| Formula | Space group | Theory | Volume [Å³/atom] |
|---|---|---|---|
| MgLa3Y2 | P4/mmm | MACE-MPA-0 (machine-learned potential) | 33.9 |
| Au3PS4 | #215 | PBEsol | 20.5 |
| Na2TaBiO6 | R3 | r2SCAN | 12.4 |
| Ba2SiGeSe6 | C2 | HISS | 29.5 |
| CdLa3O | Pm-3m | WC | 25.3 |
| ZrHfMo | #156 | WC | 19.1 |
| ScAuO2 | #166 | LDA | 13.2 |
| Ge7C3 | Imm2 | r²SCAN+rVV10+SOC | 15.7 |